Computed values

| Formula | Space group | Theory | Remark | B/G | Longitudinal wave velocity [km s⁻¹] | Shear-wave speed cs [km s⁻¹] | Debye sound velocity vD [km s⁻¹] | TD [K] | κL,min [W m⁻¹ K⁻¹] |
|---|---|---|---|---|---|---|---|---|---|
| AlV2Te4 | Fd-3m, No. 227 | r2SCAN+rVV10 | metallic, and in good metals electrons carry most of the heat | 2.45 | 4.14 | 2.13 | 2.39 | 237 | 0.52 |
| LaBiO3 | Pnma, No. 62 | DFT-r2SCAN | - | 2.50 | 4.32 | 2.21 | 2.47 | 285 | 0.73 |
| NaGdTiO4 | P4/nmm | DFT-r2SCAN | - | 2.21 | 6.03 | 3.21 | 3.58 | 459 | 1.3 |
| LaCoSeO6 | P312 | r2SCAN+U | - | 2.48 | 6.70 | 3.43 | 3.84 | 499 | 1.4 |
| CoZr2S4 | Cm | DFT-r2SCAN | - | 1.80 | 5.16 | 2.91 | 3.24 | 359 | 0.85 |
| Fe3InSnS2 | R-3m, No. 166 | DFT-r2SCAN | metallic, and in good metals electrons carry most of the heat | 1.60 | 4.51 | 2.63 | 2.92 | 338 | 0.82 |
| La2MgCoSb | P4/mmm | r2SCAN+rVV10 | metallic, and in good metals electrons carry most of the heat | 1.62 | 4.21 | 2.45 | 2.72 | 273 | 0.58 |
| TmMn6Ge6 | P6/mmm | DFT-r2SCAN | metallic, and in good metals electrons carry most of the heat | 1.37 | 5.70 | 3.46 | 3.83 | 468 | 1.2 |